Computed values

According to GGA-PBEsol, a neutral Te vacancy (next to 2 Nb and 3 Te) in a sheet of NbGeTe4 (36-atom cell) has a height between the outermost atoms of 7.414 Å, a mean outward shift of the defect site's first shell of neighbours of -0.039 Å and a largest shift of a host atom of 0.656 Å.
At the HSE level, a neutral Po vacancy in a sheet of RhPoBr (36-atom cell) shows a height between the outermost atoms of 3.050 Å, a mean outward shift of the defect site's first shell of neighbours of -0.062 Å and a largest shift of a host atom of 0.202 Å.
At the r²SCAN level, a neutral Se vacancy (next to 1 Mn and 2 Pt) in a sheet of MnPt2Se6 (27-atom cell) shows a height between the outermost atoms of 2.828 Å, a mean outward shift of the defect site's first shell of neighbours of 0.039 Å and a largest shift of a host atom of 0.205 Å.
At the r²SCAN level, an Y atom occupying a Hf lattice site in a sheet of HfTeSe4 (25% Y) shows a height between the outermost atoms of 3.275 Å, a mean distance from the doped site to its 6 nearest neighbours of 2.855 Å and a change in area per atom of 1.156 %.
At the HSE level, a neutral Y vacancy in a sheet of YInI6 (32-atom cell) shows a height between the outermost atoms of 3.663 Å, a mean outward shift of the defect site's first shell of neighbours of -0.223 Å and a largest shift of a host atom of 0.642 Å.
According to r²SCAN, a neutral Pd vacancy (10-fold site) in a sheet of Pd5SnTe2 (32-atom cell) has a height between the outermost atoms of 7.273 Å, a mean outward shift of the defect site's first shell of neighbours of -0.075 Å and a largest shift of a host atom of 0.304 Å.
At the r²SCAN level, a neutral S vacancy in a sheet of NiTeS (36-atom cell) shows a height between the outermost atoms of 2.706 Å, a mean outward shift of the defect site's first shell of neighbours of 0.192 Å and a largest shift of a host atom of 0.211 Å.
At the r²SCAN level, a neutral Nb vacancy in a sheet of TaNbAgS4 (28-atom cell) shows a height between the outermost atoms of 10.43 Å, a mean outward shift of the defect site's first shell of neighbours of 0.004 Å and a largest shift of a host atom of 0.202 Å.
According to r²SCAN, a neutral Si vacancy in a sheet of YSiTe3 (40-atom cell) has a height between the outermost atoms of 3.921 Å, a mean outward shift of the defect site's first shell of neighbours of -0.541 Å and a largest shift of a host atom of 1.509 Å.
At the r²SCAN level, a neutral Se vacancy (site 1 of 3) in a sheet of Zr2Se3Te (36-atom cell) shows a height between the outermost atoms of 3.636 Å, a mean outward shift of the defect site's first shell of neighbours of 0.435 Å and a largest shift of a host atom of 0.446 Å.
According to HSE, a neutral Bi-on-Te antisite defect (3-fold site) in a sheet of ordered BiSbSe1.5Te1.5 (20-atom cell) has a height between the outermost atoms of 7.921 Å, a mean outward shift of the defect site's first shell of neighbours of -0.098 Å and a largest shift of a host atom of 0.391 Å.
At the r²SCAN level, a neutral Se-on-Mo antisite defect (site 3 of 4) in a sheet of TiMo4S8Se2 (30-atom cell) shows a height between the outermost atoms of 3.415 Å, a mean outward shift of the defect site's first shell of neighbours of 0.126 Å and a largest shift of a host atom of 0.206 Å.
At the GGA-PBEsol level, a (0001) film of Au2Ag3 (about 12 Å thick ({111} on the underlying cubic axes), with Cu for the outermost Ag) (remark: doubtful) shows a height between the outermost atoms of 8.725 Å and a distance from a replaced site to the nearest atom of the rest of the film of 2.621 Å.
At the r²SCAN level, a neutral Se-on-Ga antisite defect (next to 1 Ga, 1 S and 2 Se) in a sheet of ordered GaSe0.5S0.5 (32-atom cell) shows a height between the outermost atoms of 5.406 Å, a mean outward shift of the defect site's first shell of neighbours of 0.220 Å and a largest shift of a host atom of 0.620 Å.
At the r²SCAN level, a neutral Mn vacancy in a sheet of manganese disulfide (36-atom cell) shows a height between the outermost atoms of 2.632 Å, a mean outward shift of the defect site's first shell of neighbours of 0.066 Å and a largest shift of a host atom of 0.074 Å.
According to r²SCAN, a neutral Ca vacancy in a sheet of Ca2MnBr6 (27-atom cell) has a height between the outermost atoms of 3.758 Å, a mean outward shift of the defect site's first shell of neighbours of 0.177 Å and a largest shift of a host atom of 0.746 Å.
According to r²SCAN, a neutral Te-on-Se antisite defect (next to 3 Sb) in a sheet of BiSbTe2Se (20-atom cell) has a height between the outermost atoms of 7.618 Å, a mean outward shift of the defect site's first shell of neighbours of 0.032 Å and a largest shift of a host atom of 0.085 Å.
At the r²SCAN level, a neutral Se vacancy (site 3 of 4) in a sheet of Zr3TaSe8 (36-atom cell) shows a height between the outermost atoms of 3.627 Å, a mean outward shift of the defect site's first shell of neighbours of 0.418 Å and a largest shift of a host atom of 0.478 Å.
At the GGA-PBEsol level, a neutral Hf-on-V antisite in a sheet of HfTiV2Se8 (36-atom cell) (remark: doubtful) shows a height between the outermost atoms of 3.296 Å, a mean outward shift of the defect site's first shell of neighbours of 0.122 Å and a largest shift of a host atom of 0.138 Å.
According to r²SCAN, a neutral Nb vacancy (site 1 of 3) in a sheet of Nb3WSe8 (36-atom cell) has a height between the outermost atoms of 3.531 Å, a mean outward shift of the defect site's first shell of neighbours of 0.083 Å and a largest shift of a host atom of 0.211 Å.
According to GGA-PBEsol, a slab cut parallel to the (010) plane of HCdOF (about 11 Å thick (on the ordered crystal's own axes), with Br for the outermost F) has a height between the outermost atoms of 11.38 Å and a distance from a replaced site to the nearest atom of the rest of the film of 2.221 Å.
According to HSE, a neutral Te vacancy (site 2 of 2) in a sheet of silicon ditelluride (24-atom cell) has a height between the outermost atoms of 4.282 Å, a mean outward shift of the defect site's first shell of neighbours of -0.018 Å and a largest shift of a host atom of 0.678 Å.
According to r²SCAN, Br substituting for S in a sheet of HfSTe (8.33% Br) has a height between the outermost atoms of 3.674 Å, a mean distance from the doped site to its 3 nearest neighbours of 2.827 Å and a change in area per atom of -0.084 %.
At the r²SCAN level, an As atom occupying an O lattice site in a sheet of germanium monoxide (6.25% As) shows a height between the outermost atoms of 3.044 Å, a mean distance from the doped site to its 3 nearest neighbours of 2.496 Å and a change in area per atom of 2.231 %.